With PET-OMat-S (machine-learned potential), we obtain for Cu substituting for Ni (site 1 of 3) in Cr3Ni5 [Cmmm] (1 in 20) a ΔE_sub of 0.33 eV. Calculations on Ag5 Bi1 Pd6 [Cmmm] with DFT-PBEsol (remark: without LO-TO splitting) yield a top zone-centre optical mode of 200 cm-1. With DFT-PBEsol, we obtain for TlAuSe [C2/m] a DOS near E_F (about ±0.4 eV) of 0.138 states/eV per atom. With vdW-DF2, we obtain for In1 Ir1 O6 Sr2 [C2/m] a DOS near E_F (about ±0.4 eV) of 0.460 states/eV per atom, a spin polarisation near the Fermi level of -44.17 % and a largest single-site spin moment (m_max) of 0.982 μ_B. Calculations on a neutral S vacancy defect (Vac(S)) (site 1 of 3) in Cu1 Gd3 S7 Sn1 [P63] (24-atom cell) with DFT-HSE06 yield a calculated width of the largest electronic gap close to E_F of 2.573 eV, a calculated ε(lowest unoccupied) − ε(highest occupied) of 2.573 eV, a net spin magnetic moment per cell of 42 μ_B and a largest single-site spin moment (m_max) of 6.870 μ_B. With DFT-PBEsol, we obtain for the Pb5 S6 Sn1 (010) surface [C2/m] (18.7 Å film) an electron work function of 3.99 eV. With rVV10, we obtain for a 2D form of Cl1 Cu1 Se2 [P21/c] (1 layer) an average electron effective mass of 0.96 m0. Calculations on a neutral Pd vacancy defect (Vac(Pd)) (site 3 of 5) in La3 Pd12 Sc1 [P4/mmm] (32-atom cell) with DFT-PBEsol yield a DOS near E_F (about ±0.4 eV) of 0.403 states/eV per atom.